First-principles data

rev-vdW-DF2 gives the reaction RuCp(CO)* → Ru(Cp)* + CO* on Ru(10-11) a TS Ru···C distance (bond cleavage) of 2.42 Å, a magnitude of the imaginary frequency at the transition state in the rigid-slab approximation of 100 cm⁻¹, a Bader charge on the adsorbate in the transition state (net) of -0.11 e and a zero-point energy correction to the forward activation energy of 0.00 eV.